Relaxed structures from a DFT study of these cases:
- bis(ethylbenzene)molybdenum adsorbed on TiN(111), with a full layer of O in the places of the next N, and H on one O in three
- the reaction Mo(PhEt)2 → MoC8H10(H)* + C8H10* (addition of the surface's O-H to its PhEt ligand and its Mo, with what it took from the surface in brackets, in which further bonds part too; Mo(PhEt)2 = bis(ethylbenzene)molybdenum) on TiN(111), with a full layer of O in the places of the next N, and H on one O in three
- the reaction Mo(PhEt)2 → Mo(PhEt)* + PhEt (Mo(PhEt)2 = bis(ethylbenzene)molybdenum) on TiN(111), with a full layer of O in the places of the next N, and H on one O in three

They can include metastable forms and reference structures, such as a clean host or a free molecule. Learned potentials proposed many of the starting structures, and made any amorphous part.

A slab (C16H27MoN63O42Ti84), relaxed in r2SCAN+rVV10 with the first 84 atoms held:
233
Lattice="13.6884 0 0 -6.8442 11.8545 0 0 0 32.5" pbc="T T F"
O 4.563 0 6
O 1.63 0.564 6
O 12.385 1.129 6
O 9.452 1.694 6
O 6.518 2.258 6
O 3.585 2.822 6
O 0.652 3.387 6
O -2.281 3.952 6
O 8.474 4.516 6
O 5.541 5.08 6
O 2.607 5.645 6
O -0.326 6.21 6
O -3.259 6.774 6
O 7.496 7.338 6
O 4.563 7.903 6
O 1.63 8.468 6
O -1.304 9.032 6
O -4.237 9.596 6
O 6.518 10.161 6
O 3.585 10.726 6
O 0.652 11.29 6
Ti 9.126 0 6.95
Ti 6.192 0.564 6.95
Ti 3.259 1.129 6.95
Ti 0.326 1.694 6.95
Ti 11.081 2.258 6.95
Ti 8.148 2.822 6.95
Ti 5.215 3.387 6.95
Ti 2.281 3.952 6.95
Ti -0.652 4.516 6.95
Ti 10.103 5.08 6.95
Ti 7.17 5.645 6.95
Ti 4.237 6.21 6.95
Ti 1.304 6.774 6.95
Ti -1.63 7.338 6.95
Ti -4.563 7.903 6.95
Ti 6.192 8.468 6.95
Ti 3.259 9.032 6.95
Ti 0.326 9.596 6.95
Ti -2.607 10.161 6.95
Ti -5.541 10.726 6.95
Ti 5.215 11.29 6.95
N 0 0 8.17
N 10.755 0.564 8.17
N 7.822 1.129 8.17
N 4.889 1.694 8.17
N 1.956 2.258 8.17
N -0.978 2.822 8.17
N 9.778 3.387 8.17
N 6.844 3.952 8.17
N 3.911 4.516 8.17
N 0.978 5.08 8.17
N -1.956 5.645 8.17
N 8.8 6.21 8.17
N 5.866 6.774 8.17
N 2.933 7.338 8.17
N 0 7.903 8.17
N -2.933 8.468 8.17
N 7.822 9.032 8.17
N 4.889 9.596 8.17
N 1.956 10.161 8.17
N -0.978 10.726 8.17
N -3.911 11.29 8.17
Ti 4.563 0 9.389
Ti 1.63 0.564 9.389
Ti 12.385 1.129 9.389
Ti 9.452 1.694 9.389
Ti 6.518 2.258 9.389
Ti 3.585 2.822 9.389
Ti 0.652 3.387 9.389
Ti -2.281 3.952 9.389
Ti 8.474 4.516 9.389
Ti 5.541 5.08 9.389
Ti 2.607 5.645 9.389
Ti -0.326 6.21 9.389
Ti -3.259 6.774 9.389
Ti 7.496 7.338 9.389
Ti 4.563 7.903 9.389
Ti 1.63 8.468 9.389
Ti -1.304 9.032 9.389
Ti -4.237 9.596 9.389
Ti 6.518 10.161 9.389
Ti 3.585 10.726 9.389
Ti 0.652 11.29 9.389
N 9.122 0.004 10.613
N 6.196 0.567 10.613
N 3.259 1.126 10.613
N 0.322 1.697 10.613
N 11.085 2.26 10.614
N 8.147 2.819 10.613
N 5.212 3.39 10.613
N 2.285 3.953 10.613
N -0.653 4.513 10.612
N 10.1 5.084 10.613
N 7.174 5.647 10.613
N 4.236 6.205 10.612
N 1.3 6.778 10.612
N -1.626 7.34 10.612
N 9.125 7.899 10.613
N 6.189 8.471 10.612
N 3.262 9.034 10.611
N 0.325 9.593 10.613
N -2.61 10.165 10.613
N -5.537 10.728 10.612
N 5.214 11.287 10.612
Ti -0.001 0.002 11.834
Ti 10.755 0.565 11.837
Ti 4.889 1.695 11.835
Ti 1.955 2.258 11.835
Ti 9.777 3.388 11.836
Ti 6.844 3.953 11.836
Ti 0.976 5.081 11.833
Ti -1.955 5.646 11.836
Ti 5.866 6.776 11.835
Ti 2.933 7.339 11.832
Ti -2.933 8.47 11.834
Ti 7.822 9.032 11.832
Ti 1.955 10.162 11.834
Ti -0.977 10.727 11.835
Ti 7.822 1.131 11.853
Ti -0.978 2.825 11.852
Ti 3.911 4.517 11.851
Ti 8.8 6.209 11.851
Ti -0.001 7.904 11.85
Ti 4.888 9.598 11.85
Ti -3.911 11.291 11.851
N 1.639 0.559 13.066
N 12.387 1.141 13.07
N 9.44 1.691 13.07
N 6.527 2.251 13.069
N 3.588 2.835 13.068
N 0.639 3.383 13.068
N -2.273 3.944 13.07
N 8.476 4.53 13.069
N 5.53 5.076 13.068
N 2.615 5.637 13.064
N -0.324 6.223 13.067
N -3.27 6.77 13.067
N 7.503 7.332 13.067
N 4.566 7.914 13.062
N 1.617 8.465 13.065
N -1.294 9.025 13.069
N -4.233 9.609 13.064
N 6.506 10.158 13.065
N 3.594 10.722 13.065
N 0.655 11.303 13.068
N -2.293 11.851 13.069
Ti 6.115 0.539 14.249
Ti 8.164 2.906 14.25
Ti 2.204 3.926 14.248
Ti -0.637 4.598 14.248
Ti 4.253 6.288 14.243
Ti 1.364 6.722 14.244
Ti -4.547 7.982 14.241
Ti 6.243 8.419 14.248
Ti 3.194 9.014 14.233
Ti -5.613 10.703 14.236
Ti 3.274 1.211 14.251
Ti 0.387 1.64 14.25
Ti 11.004 2.231 14.252
Ti 5.276 3.335 14.253
Ti 10.165 5.029 14.252
Ti 7.093 5.621 14.252
Ti -1.707 7.314 14.251
Ti 0.343 9.678 14.251
Ti -2.546 10.109 14.251
Ti 5.226 11.363 14.254
Ti 2.343 11.802 14.25
O 10.756 0.564 15.277
O 4.889 1.694 15.272
O 1.955 2.259 15.272
O 9.778 3.388 15.273
O 6.844 3.953 15.273
O 0.979 5.084 15.272
O -1.955 5.647 15.273
O 5.864 6.778 15.278
O 2.933 7.333 15.262
O -2.935 8.469 15.271
O 7.825 9.031 15.265
O 1.958 10.158 15.272
O -0.976 10.725 15.271
O -6.843 11.851 15.271
O 7.821 1.131 15.384
O -0.976 2.825 15.385
O 3.91 4.519 15.377
O 8.799 6.215 15.38
O 0.004 7.905 15.384
O 4.884 9.598 15.388
O -3.914 11.29 15.384
H 7.809 1.149 16.346
H -0.971 2.848 16.346
H 3.881 4.529 16.34
H 8.818 6.241 16.342
H 0.002 7.911 16.347
H -3.926 11.3 16.346
H 4.864 9.603 16.366
H 6.89 9.858 17.007
H 3.173 8.426 17.054
H 2.301 5.765 17.608
H 7.089 7.451 17.643
H -4.324 8.449 17.576
H 12.788 0.204 17.668
H 4.673 6.514 17.686
H 2.413 10.701 17.712
C 3.192 8.723 18.095
C 6.704 10.073 18.051
H 9.503 6.804 18.214
H 3.284 4.435 18.257
C 2.937 5.458 18.442
C 9.086 7.798 18.408
C 6.193 11.337 18.436
C 2.732 10.006 18.479
C 4.114 6.422 18.624
C 7.565 7.747 18.584
C 7.009 9.075 19.014
C 3.654 7.786 19.055
H 2.319 5.42 19.342
H 7.3 6.992 19.33
H -4.117 8.172 19.312
H 4.808 6.027 19.372
Mo 4.837 9.725 19.36
C 2.71 10.363 19.849
C 6 11.628 19.807
H 12.435 0.729 20.111
H 2.376 11.348 20.153
C 3.612 8.151 20.428
C 6.825 9.386 20.388
C 3.139 9.427 20.824
C 6.33 10.655 20.784
H 7.042 8.634 21.139
H 3.967 7.451 21.178
H 6.162 10.864 21.834
H 3.14 9.702 21.873

A slab (C16H27MoN63O42Ti84), relaxed in r2SCAN+rVV10 with the first 84 atoms held:
233
Lattice="13.6884 0 0 -6.8442 11.8545 0 0 0 32.5" pbc="T T F"
O 4.563 0 6
O 1.63 0.564 6
O 12.385 1.129 6
O 9.452 1.694 6
O 6.518 2.258 6
O 3.585 2.822 6
O 0.652 3.387 6
O -2.281 3.952 6
O 8.474 4.516 6
O 5.541 5.08 6
O 2.607 5.645 6
O -0.326 6.21 6
O -3.259 6.774 6
O 7.496 7.338 6
O 4.563 7.903 6
O 1.63 8.468 6
O -1.304 9.032 6
O -4.237 9.596 6
O 6.518 10.161 6
O 3.585 10.726 6
O 0.652 11.29 6
Ti 9.126 0 6.95
Ti 6.192 0.564 6.95
Ti 3.259 1.129 6.95
Ti 0.326 1.694 6.95
Ti 11.081 2.258 6.95
Ti 8.148 2.822 6.95
Ti 5.215 3.387 6.95
Ti 2.281 3.952 6.95
Ti -0.652 4.516 6.95
Ti 10.103 5.08 6.95
Ti 7.17 5.645 6.95
Ti 4.237 6.21 6.95
Ti 1.304 6.774 6.95
Ti -1.63 7.338 6.95
Ti -4.563 7.903 6.95
Ti 6.192 8.468 6.95
Ti 3.259 9.032 6.95
Ti 0.326 9.596 6.95
Ti -2.607 10.161 6.95
Ti -5.541 10.726 6.95
Ti 5.215 11.29 6.95
N 0 0 8.17
N 10.755 0.564 8.17
N 7.822 1.129 8.17
N 4.889 1.694 8.17
N 1.956 2.258 8.17
N -0.978 2.822 8.17
N 9.778 3.387 8.17
N 6.844 3.952 8.17
N 3.911 4.516 8.17
N 0.978 5.08 8.17
N -1.956 5.645 8.17
N 8.8 6.21 8.17
N 5.866 6.774 8.17
N 2.933 7.338 8.17
N 0 7.903 8.17
N -2.933 8.468 8.17
N 7.822 9.032 8.17
N 4.889 9.596 8.17
N 1.956 10.161 8.17
N -0.978 10.726 8.17
N -3.911 11.29 8.17
Ti 4.563 0 9.389
Ti 1.63 0.564 9.389
Ti 12.385 1.129 9.389
Ti 9.452 1.694 9.389
Ti 6.518 2.258 9.389
Ti 3.585 2.822 9.389
Ti 0.652 3.387 9.389
Ti -2.281 3.952 9.389
Ti 8.474 4.516 9.389
Ti 5.541 5.08 9.389
Ti 2.607 5.645 9.389
Ti -0.326 6.21 9.389
Ti -3.259 6.774 9.389
Ti 7.496 7.338 9.389
Ti 4.563 7.903 9.389
Ti 1.63 8.468 9.389
Ti -1.304 9.032 9.389
Ti -4.237 9.596 9.389
Ti 6.518 10.161 9.389
Ti 3.585 10.726 9.389
Ti 0.652 11.29 9.389
N 9.122 0.004 10.612
N 6.195 0.567 10.612
N 3.259 1.125 10.614
N 0.323 1.697 10.613
N 11.086 2.26 10.612
N 8.146 2.82 10.611
N 5.211 3.39 10.613
N 2.285 3.953 10.613
N -0.652 4.513 10.613
N 10.1 5.084 10.612
N 7.174 5.647 10.613
N 4.236 6.205 10.613
N 1.3 6.777 10.612
N -1.626 7.341 10.612
N 9.125 7.9 10.613
N 6.189 8.471 10.613
N 3.263 9.034 10.612
N 0.325 9.593 10.612
N -2.611 10.165 10.613
N -5.537 10.728 10.613
N 5.214 11.287 10.613
Ti 0 0.001 11.836
Ti 10.754 0.565 11.835
Ti 4.889 1.695 11.837
Ti 1.955 2.259 11.835
Ti 9.777 3.388 11.832
Ti 6.844 3.953 11.834
Ti 0.977 5.082 11.835
Ti -1.956 5.647 11.833
Ti 5.866 6.775 11.835
Ti 2.932 7.339 11.834
Ti -2.933 8.469 11.836
Ti 7.821 9.033 11.835
Ti 1.956 10.163 11.832
Ti -0.979 10.728 11.834
Ti 7.822 1.13 11.851
Ti -0.977 2.824 11.851
Ti 3.911 4.517 11.853
Ti 8.799 6.212 11.85
Ti 0 7.905 11.851
Ti 4.89 9.597 11.851
Ti -3.912 11.291 11.852
N 1.639 0.558 13.07
N 12.388 1.141 13.068
N 9.442 1.69 13.063
N 6.524 2.251 13.065
N 3.587 2.835 13.07
N 0.64 3.383 13.068
N -2.272 3.946 13.064
N 8.476 4.53 13.064
N 5.529 5.077 13.069
N 2.616 5.638 13.069
N -0.324 6.223 13.068
N -3.271 6.772 13.068
N 7.505 7.331 13.069
N 4.566 7.916 13.066
N 1.618 8.463 13.064
N -1.296 9.025 13.066
N -4.234 9.61 13.069
N 6.506 10.158 13.069
N 3.593 10.721 13.067
N 0.654 11.304 13.065
N -2.292 11.852 13.071
Ti 11.007 2.232 14.243
Ti 8.158 2.891 14.233
Ti 2.203 3.926 14.249
Ti -0.637 4.597 14.248
Ti 10.164 5.03 14.244
Ti 4.252 6.292 14.249
Ti -1.707 7.313 14.25
Ti 3.184 9.007 14.24
Ti 0.34 9.674 14.236
Ti -5.618 10.7 14.249
Ti 2.338 11.813 14.249
Ti 6.123 0.544 14.254
Ti 3.276 1.211 14.252
Ti 0.388 1.641 14.253
Ti 5.277 3.335 14.251
Ti 7.093 5.618 14.251
Ti 1.365 6.722 14.251
Ti -4.547 7.985 14.251
Ti 6.254 8.416 14.251
Ti -2.544 10.109 14.25
Ti 5.229 11.372 14.252
O -0.001 0.001 15.273
O 10.753 0.567 15.278
O 4.891 1.694 15.277
O 1.956 2.26 15.273
O 9.784 3.39 15.263
O 6.848 3.951 15.272
O 0.977 5.082 15.272
O -1.958 5.644 15.271
O 5.866 6.774 15.272
O 2.933 7.341 15.271
O -2.932 8.469 15.271
O 7.822 9.033 15.272
O 1.958 10.16 15.265
O -0.973 10.726 15.271
O 7.82 1.136 15.389
O -0.98 2.824 15.377
O 3.91 4.519 15.384
O 8.799 6.207 15.384
O 0 7.908 15.383
O 4.885 9.597 15.379
O -3.911 11.29 15.384
H -0.992 2.852 16.34
H 3.89 4.533 16.346
H 8.792 6.21 16.347
H -0.013 7.918 16.346
H 4.86 9.574 16.342
H -3.935 11.282 16.346
H 7.811 1.155 16.367
H 8.715 3.012 17.048
H 1.013 10.976 17.009
H 11.218 4.27 17.594
H 2.768 8.738 17.58
H 3.423 11.135 17.649
H 10.829 1.815 17.685
H 6.352 3.422 17.703
H -1.306 11.582 17.666
C 8.424 2.95 18.089
C 0.772 11.132 18.053
H 4.413 8.841 18.226
H -1.011 3.502 18.251
C -2.075 3.692 18.433
C 3.368 9.109 18.414
C -0.554 11.448 18.435
C 7.086 3.213 18.472
C 10.837 2.385 18.621
C 3.197 10.62 18.589
C 1.802 10.979 19.017
C 9.419 2.636 19.051
H -2.132 4.314 19.329
H 3.064 8.574 19.316
H 3.905 10.992 19.337
Mo 7.679 1.176 19.36
H 11.331 1.761 19.371
C 6.729 3.185 19.841
C -0.874 11.597 19.806
H 4.963 -0.001 20.109
H 5.706 3.368 20.144
C 9.051 2.629 20.423
C 1.465 11.116 20.391
C 7.718 2.907 20.818
C 0.136 11.417 20.784
H 2.239 11.009 21.144
H 9.796 2.388 21.174
H -0.099 11.543 21.834
H 7.448 2.873 21.867

A slab (C16H27MoN63O42Ti84), relaxed in r2SCAN+rVV10 with the first 84 atoms held:
233
Lattice="13.6884 0 0 -6.8442 11.8545 0 0 0 32.5" pbc="T T F"
O 4.563 0 6
O 1.63 0.564 6
O 12.385 1.129 6
O 9.452 1.694 6
O 6.518 2.258 6
O 3.585 2.822 6
O 0.652 3.387 6
O -2.281 3.952 6
O 8.474 4.516 6
O 5.541 5.08 6
O 2.607 5.645 6
O -0.326 6.21 6
O -3.259 6.774 6
O 7.496 7.338 6
O 4.563 7.903 6
O 1.63 8.468 6
O -1.304 9.032 6
O -4.237 9.596 6
O 6.518 10.161 6
O 3.585 10.726 6
O 0.652 11.29 6
Ti 9.126 0 6.95
Ti 6.192 0.564 6.95
Ti 3.259 1.129 6.95
Ti 0.326 1.694 6.95
Ti 11.081 2.258 6.95
Ti 8.148 2.822 6.95
Ti 5.215 3.387 6.95
Ti 2.281 3.952 6.95
Ti -0.652 4.516 6.95
Ti 10.103 5.08 6.95
Ti 7.17 5.645 6.95
Ti 4.237 6.21 6.95
Ti 1.304 6.774 6.95
Ti -1.63 7.338 6.95
Ti -4.563 7.903 6.95
Ti 6.192 8.468 6.95
Ti 3.259 9.032 6.95
Ti 0.326 9.596 6.95
Ti -2.607 10.161 6.95
Ti -5.541 10.726 6.95
Ti 5.215 11.29 6.95
N 0 0 8.17
N 10.755 0.564 8.17
N 7.822 1.129 8.17
N 4.889 1.694 8.17
N 1.956 2.258 8.17
N -0.978 2.822 8.17
N 9.778 3.387 8.17
N 6.844 3.952 8.17
N 3.911 4.516 8.17
N 0.978 5.08 8.17
N -1.956 5.645 8.17
N 8.8 6.21 8.17
N 5.866 6.774 8.17
N 2.933 7.338 8.17
N 0 7.903 8.17
N -2.933 8.468 8.17
N 7.822 9.032 8.17
N 4.889 9.596 8.17
N 1.956 10.161 8.17
N -0.978 10.726 8.17
N -3.911 11.29 8.17
Ti 4.563 0 9.389
Ti 1.63 0.564 9.389
Ti 12.385 1.129 9.389
Ti 9.452 1.694 9.389
Ti 6.518 2.258 9.389
Ti 3.585 2.822 9.389
Ti 0.652 3.387 9.389
Ti -2.281 3.952 9.389
Ti 8.474 4.516 9.389
Ti 5.541 5.08 9.389
Ti 2.607 5.645 9.389
Ti -0.326 6.21 9.389
Ti -3.259 6.774 9.389
Ti 7.496 7.338 9.389
Ti 4.563 7.903 9.389
Ti 1.63 8.468 9.389
Ti -1.304 9.032 9.389
Ti -4.237 9.596 9.389
Ti 6.518 10.161 9.389
Ti 3.585 10.726 9.389
Ti 0.652 11.29 9.389
N 9.122 0.003 10.613
N 6.195 0.566 10.612
N 3.258 1.126 10.613
N 0.323 1.696 10.613
N 11.085 2.26 10.612
N 8.147 2.819 10.612
N 5.211 3.391 10.612
N 2.285 3.954 10.613
N -0.652 4.512 10.612
N 10.1 5.084 10.611
N 7.173 5.648 10.612
N 4.237 6.207 10.614
N 1.301 6.778 10.613
N -1.626 7.341 10.612
N 9.124 7.9 10.613
N 6.189 8.471 10.613
N 3.263 9.034 10.614
N 0.325 9.593 10.613
N -2.611 10.165 10.613
N -5.537 10.727 10.613
N 5.214 11.286 10.613
Ti 0 0 11.835
Ti 10.754 0.565 11.835
Ti 4.889 1.695 11.834
Ti 1.955 2.258 11.835
Ti 9.778 3.388 11.831
Ti 6.844 3.953 11.832
Ti 0.978 5.083 11.835
Ti -1.956 5.645 11.831
Ti 5.867 6.776 11.838
Ti 2.933 7.34 11.836
Ti -2.934 8.469 11.832
Ti 7.821 9.032 11.838
Ti 1.955 10.162 11.836
Ti -0.978 10.726 11.835
Ti 7.821 1.13 11.851
Ti -0.977 2.823 11.851
Ti 3.909 4.518 11.852
Ti 8.799 6.211 11.851
Ti 0 7.905 11.851
Ti 4.889 9.598 11.853
Ti -3.912 11.292 11.851
N 1.638 0.557 13.069
N 12.388 1.141 13.067
N 9.441 1.688 13.064
N 6.525 2.25 13.065
N 3.586 2.836 13.068
N 0.64 3.384 13.068
N -2.272 3.944 13.064
N 8.476 4.529 13.063
N 5.531 5.079 13.067
N 2.616 5.639 13.07
N -0.322 6.222 13.064
N -3.272 6.771 13.063
N 7.505 7.331 13.07
N 4.565 7.917 13.07
N 1.617 8.464 13.069
N -1.294 9.027 13.065
N -4.236 9.607 13.068
N 6.506 10.158 13.071
N 3.593 10.719 13.07
N 0.654 11.304 13.07
N -2.293 11.852 13.068
Ti 11.003 2.234 14.243
Ti 8.161 2.896 14.232
Ti 5.275 3.337 14.245
Ti -0.638 4.598 14.245
Ti 10.163 5.03 14.243
Ti -1.701 7.316 14.233
Ti 3.181 9.007 14.25
Ti -2.548 10.109 14.246
Ti 6.114 0.539 14.252
Ti 3.274 1.212 14.252
Ti 0.388 1.641 14.25
Ti 2.203 3.928 14.252
Ti 7.097 5.624 14.25
Ti 4.252 6.291 14.25
Ti 1.365 6.723 14.253
Ti -4.552 7.979 14.25
Ti 6.253 8.416 14.253
Ti 0.34 9.678 14.252
Ti -5.618 10.701 14.25
Ti 5.229 11.373 14.251
Ti 2.342 11.803 14.254
O -0.001 0.002 15.274
O 10.754 0.571 15.274
O 4.889 1.698 15.271
O 1.954 2.26 15.272
O 9.775 3.387 15.263
O 6.844 3.952 15.268
O 0.973 5.082 15.275
O -1.956 5.649 15.265
O 5.867 6.773 15.278
O 2.934 7.339 15.274
O -2.934 8.469 15.269
O 7.824 9.033 15.278
O 1.955 10.163 15.272
O -0.982 10.726 15.271
O 7.822 1.135 15.385
O -0.981 2.826 15.382
O 3.909 4.516 15.374
O 8.81 6.201 15.396
O -0.005 7.903 15.385
O 4.887 9.599 15.384
O -3.91 11.293 15.374
H 7.819 1.151 16.349
H -0.979 2.822 16.345
H 3.939 4.519 16.337
H -0.018 7.907 16.348
H 4.878 9.603 16.346
H -3.91 11.27 16.337
H 8.892 6.127 16.361
H 8.203 4.155 17.015
H -2.945 7.09 17.028
H 6.764 6.105 17.627
H 8.58 8.213 17.588
H 10.082 2.697 17.696
H 5.381 4.02 17.72
H -3.258 9.89 17.723
H -1.214 5.478 17.755
C 8.442 4.054 18.065
H 4.427 5.489 18.088
C -2.83 6.874 18.082
H -4.858 10.618 18.059
C 5.232 4.835 18.434
C -4.1 9.917 18.42
C 9.499 3.2 18.459
C -1.822 5.974 18.502
C 6.529 5.633 18.586
C -4.701 8.516 18.557
C 7.67 4.762 19.025
C -3.677 7.522 19.022
H 6.387 6.438 19.314
H 8.153 8.535 19.264
H 4.922 4.391 19.383
Mo 9.88 5.259 19.392
H -3.726 10.286 19.378
C 9.794 3.033 19.834
C -1.639 5.719 19.883
H 10.613 2.397 20.144
H -0.88 5.019 20.213
C 7.965 4.573 20.402
C -3.477 7.263 20.404
C 9.017 3.713 20.806
C -2.462 6.372 20.835
H -4.125 7.737 21.134
H 7.388 5.105 21.15
H 9.245 3.597 21.859
H -2.336 6.167 21.891

A slab (C16H27MoN63O42Ti84), relaxed in r2SCAN+rVV10 with the first 84 atoms held:
233
Lattice="13.6884 0 0 -6.8442 11.8545 0 0 0 32.5" pbc="T T F"
O 4.563 0 6
O 1.63 0.564 6
O 12.385 1.129 6
O 9.452 1.694 6
O 6.518 2.258 6
O 3.585 2.822 6
O 0.652 3.387 6
O -2.281 3.952 6
O 8.474 4.516 6
O 5.541 5.08 6
O 2.607 5.645 6
O -0.326 6.21 6
O -3.259 6.774 6
O 7.496 7.338 6
O 4.563 7.903 6
O 1.63 8.468 6
O -1.304 9.032 6
O -4.237 9.596 6
O 6.518 10.161 6
O 3.585 10.726 6
O 0.652 11.29 6
Ti 9.126 0 6.95
Ti 6.192 0.564 6.95
Ti 3.259 1.129 6.95
Ti 0.326 1.694 6.95
Ti 11.081 2.258 6.95
Ti 8.148 2.822 6.95
Ti 5.215 3.387 6.95
Ti 2.281 3.952 6.95
Ti -0.652 4.516 6.95
Ti 10.103 5.08 6.95
Ti 7.17 5.645 6.95
Ti 4.237 6.21 6.95
Ti 1.304 6.774 6.95
Ti -1.63 7.338 6.95
Ti -4.563 7.903 6.95
Ti 6.192 8.468 6.95
Ti 3.259 9.032 6.95
Ti 0.326 9.596 6.95
Ti -2.607 10.161 6.95
Ti -5.541 10.726 6.95
Ti 5.215 11.29 6.95
N 0 0 8.17
N 10.755 0.564 8.17
N 7.822 1.129 8.17
N 4.889 1.694 8.17
N 1.956 2.258 8.17
N -0.978 2.822 8.17
N 9.778 3.387 8.17
N 6.844 3.952 8.17
N 3.911 4.516 8.17
N 0.978 5.08 8.17
N -1.956 5.645 8.17
N 8.8 6.21 8.17
N 5.866 6.774 8.17
N 2.933 7.338 8.17
N 0 7.903 8.17
N -2.933 8.468 8.17
N 7.822 9.032 8.17
N 4.889 9.596 8.17
N 1.956 10.161 8.17
N -0.978 10.726 8.17
N -3.911 11.29 8.17
Ti 4.563 0 9.389
Ti 1.63 0.564 9.389
Ti 12.385 1.129 9.389
Ti 9.452 1.694 9.389
Ti 6.518 2.258 9.389
Ti 3.585 2.822 9.389
Ti 0.652 3.387 9.389
Ti -2.281 3.952 9.389
Ti 8.474 4.516 9.389
Ti 5.541 5.08 9.389
Ti 2.607 5.645 9.389
Ti -0.326 6.21 9.389
Ti -3.259 6.774 9.389
Ti 7.496 7.338 9.389
Ti 4.563 7.903 9.389
Ti 1.63 8.468 9.389
Ti -1.304 9.032 9.389
Ti -4.237 9.596 9.389
Ti 6.518 10.161 9.389
Ti 3.585 10.726 9.389
Ti 0.652 11.29 9.389
N 9.123 0.003 10.612
N 6.196 0.566 10.612
N 3.258 1.125 10.613
N 0.323 1.697 10.614
N 11.086 2.26 10.613
N 8.148 2.819 10.611
N 5.21 3.391 10.612
N 2.284 3.953 10.613
N -0.652 4.512 10.613
N 10.101 5.084 10.613
N 7.174 5.647 10.612
N 4.236 6.206 10.613
N 1.301 6.777 10.613
N -1.626 7.34 10.613
N 9.125 7.9 10.613
N 6.189 8.472 10.613
N 3.263 9.034 10.613
N 0.325 9.593 10.612
N -2.611 10.165 10.612
N -5.537 10.728 10.613
N 5.214 11.287 10.614
Ti 0 0.001 11.836
Ti 10.755 0.565 11.837
Ti 4.889 1.694 11.834
Ti 1.955 2.259 11.836
Ti 9.778 3.389 11.834
Ti 6.844 3.952 11.831
Ti 0.977 5.082 11.835
Ti -1.955 5.645 11.835
Ti 5.866 6.777 11.833
Ti 2.933 7.34 11.835
Ti -2.933 8.469 11.834
Ti 7.822 9.033 11.836
Ti 1.957 10.163 11.834
Ti -0.978 10.727 11.832
Ti 7.822 1.13 11.85
Ti -0.978 2.823 11.853
Ti 3.91 4.517 11.851
Ti 8.8 6.212 11.85
Ti 0 7.904 11.851
Ti 4.889 9.597 11.852
Ti -3.913 11.292 11.852
N 1.639 0.557 13.07
N 12.387 1.141 13.07
N 9.442 1.689 13.064
N 6.525 2.251 13.062
N 3.586 2.835 13.067
N 0.641 3.384 13.069
N -2.272 3.944 13.069
N 8.477 4.529 13.064
N 5.529 5.079 13.064
N 2.616 5.638 13.069
N -0.324 6.223 13.069
N -3.271 6.771 13.069
N 7.506 7.332 13.067
N 4.565 7.917 13.068
N 1.619 8.463 13.066
N -1.296 9.024 13.065
N -4.236 9.609 13.067
N 6.506 10.159 13.07
N 3.593 10.72 13.071
N 0.655 11.304 13.065
N -2.291 11.853 13.067
Ti 6.122 0.546 14.248
Ti 11.003 2.233 14.25
Ti 8.162 2.891 14.232
Ti 5.272 3.336 14.242
Ti -0.637 4.598 14.249
Ti 10.164 5.027 14.25
Ti 7.093 5.621 14.244
Ti 4.252 6.291 14.248
Ti 6.254 8.415 14.247
Ti 0.341 9.673 14.236
Ti -2.548 10.11 14.241
Ti 3.275 1.21 14.252
Ti 0.388 1.64 14.25
Ti 2.204 3.926 14.253
Ti 1.366 6.722 14.251
Ti -1.707 7.313 14.251
Ti -4.548 7.985 14.251
Ti 3.18 9.008 14.25
Ti -5.618 10.7 14.252
Ti 5.229 11.373 14.253
Ti 2.338 11.81 14.254
O 0 0.001 15.274
O 10.753 0.566 15.277
O 4.892 1.695 15.277
O 1.957 2.259 15.273
O 9.772 3.388 15.271
O 6.839 3.956 15.262
O 0.978 5.082 15.272
O -1.957 5.645 15.271
O 5.868 6.773 15.272
O 2.934 7.34 15.272
O -2.932 8.47 15.271
O 7.822 9.032 15.273
O 1.951 10.164 15.272
O -0.981 10.726 15.265
O 7.824 1.136 15.386
O -0.977 2.824 15.384
O 3.913 4.517 15.376
O 8.799 6.207 15.383
O 0.001 7.908 15.384
O 4.889 9.594 15.386
O -3.907 11.289 15.38
H -0.957 2.825 16.346
H 3.937 4.537 16.339
H 8.806 6.204 16.346
H 0.015 7.914 16.346
H 4.91 9.567 16.347
H -3.893 11.262 16.343
H 7.838 1.155 16.363
H 0.22 11.132 17.012
H 7.661 3.204 17.055
H 5.768 5.295 17.613
H -2.225 9.685 17.569
H 4.871 0.301 17.654
H 10.013 2.74 17.717
H 5.263 2.859 17.676
H 2.599 10.862 17.674
C 7.909 3.046 18.096
C 0.498 11.189 18.057
H -3.723 10.367 18.217
H 4.127 5.083 18.26
C 5.189 4.884 18.444
C -2.652 10.241 18.407
C 1.848 11.006 18.442
C 9.251 2.813 18.484
C 5.452 3.385 18.618
C -1.949 11.588 18.591
C -0.52 11.417 19.02
C 6.864 3.112 19.055
H 4.368 0.331 19.342
H 5.457 5.437 19.347
H -2.562 9.626 19.305
Mo 7.963 1.126 19.369
H 4.763 2.969 19.359
C 2.198 11.028 19.813
C 9.57 2.662 19.854
H 3.23 10.906 20.117
H 10.59 2.466 20.161
C 7.2 2.975 20.429
C -0.158 11.418 20.395
C 8.543 2.758 20.828
C 1.189 11.219 20.79
H -0.921 11.592 21.146
H 6.416 3.015 21.177
H 1.452 11.247 21.84
H 8.78 2.63 21.877
